DFT results

Within r2SCAN-D4//ωB97X-D3(BJ), an intermediate of the gas-phase reaction Ru(C2H5)Cp(CO)2 + Si(NH2)4 → Ru(C2H5)(NH2)(CO)2 + Si(NH2)3(cyclo[CHCHCHCHCH]) (singlet, with both the old and the new bonds; second reactant: a molecular model of an amino group; surface modeled: silicon nitride) (remark: not checked against measurements) is found to have an enthalpy at 298 K relative to the separated reactants of 76.6 kJ/mol.

the product complex of the gas-phase ligand exchange Ti(N(CH3)2)2Cl2 + Zn(C2H5)2 → Ti(N(CH3)2)2(C2H5)Cl + Zn(C2H5)Cl (singlet state) was studied in ωB97M-V//ωB97X-D3(BJ) (remark: not checked against measurements), where its enthalpy at 298 K relative to the separated reactants equals -54.0 kJ/mol.

the product complex for the gas-phase abstraction reaction Zn(C2H5)2 + O → Zn(CH3CH)(C2H5) + OH (S = 1) was studied in r2SCAN-D4//ωB97X-D3(BJ) (remark: not checked against measurements), where its enthalpy at 298 K relative to the separated reactants equals -242.9 kJ/mol.

the reactant complex of the gas-phase oxidative addition Ir(EtCp) + HBr → IrH(EtCp)Br (triplet) was studied in ωB97M-V//ωB97X-D3(BJ) (remark: not checked against measurements; strong spin-orbit coupling is left out), where its enthalpy at 298 K relative to the separated reactants equals -96.4 kJ/mol.

the post-reaction complex of the ligand exchange HfH(CH3O)3 + AlH3 → HfH2(CH3O)2 + AlH2(CH3O) in the gas phase (singlet state) was studied in PBE0-D3(BJ)//ωB97X-D3(BJ) (remark: not checked against measurements), where its enthalpy at 298 K relative to the separated reactants equals -145.0 kJ/mol.

Within PBE0-D3(BJ)//ωB97X-D3(BJ), the post-reaction complex of the ligand exchange Ru(CH3)Cl3 + Al(CH3)3 → Ru(CH3)2Cl2 + Al(CH3)2Cl in the gas phase (singlet state) (remark: not checked against measurements; a ground state's spin is unsure) is found to have an enthalpy at 298 K relative to the separated reactants of -203.5 kJ/mol.

the product complex of the gas-phase ligand exchange Ni(tmeda)Cl2 + Al(C2H5)3 → Ni(tmeda)(C2H5)Cl + Al(C2H5)2Cl (triplet; tmeda: tetramethylethylenediamine) was studied in r2SCAN-D4//ωB97X-D3(BJ) (remark: not checked against measurements), where its enthalpy at 298 K relative to the separated reactants equals -117.8 kJ/mol.

Within ωB97M-V//ωB97X-D3(BJ), the product complex of the gas-phase ligand exchange Cu(hfac)(cod) + AlH3 → CuH(cod) + AlH2(hfac) (singlet; cod: 1,5-cyclooctadiene, hfac: hexafluoroacetylacetonate) (remark: not checked against measurements) is found to have an enthalpy at 298 K relative to the separated reactants of -186.7 kJ/mol.

Within ωB97M-V//ωB97X-D3(BJ), an intermediate of the gas-phase protolysis Ti(N(CH3)2)3Cp + HI → Ti(N(CH3)2)2CpI + HN(CH3)2 (singlet electronic state, Ti still bonded to N and H newly bonded to N, no other reacting bonds present) (remark: not checked against measurements) is found to have an enthalpy at 298 K relative to the separated reactants of -112.1 kJ/mol.

the product complex (PC) of the gas-phase protolysis reaction Sn(N(CH3)2)4 + HCOOH → Sn(N(CH3)2)3(HCOO) + HN(CH3)2 (singlet state) was studied in PW6B95-D3(BJ)//ωB97X-D3(BJ) (remark: not checked against measurements), where its enthalpy at 298 K relative to the separated reactants equals -112.8 kJ/mol.

Within PW6B95-D3(BJ)//ωB97X-D3(BJ), the reactant complex (RC) of the protolysis Hf(NH2)2I2(g) + NH3(g) → Hf(NH2)3I(g) + HI(g) (singlet state) (remark: not checked against measurements) is found to have an enthalpy at 298 K relative to the separated reactants of -79.9 kJ/mol.